With r²SCAN, we obtain for PdMn3 [P4/mmm, No. 123] (remark: the magnetic order is undecided) a net spin moment of 0.38 μB per atom.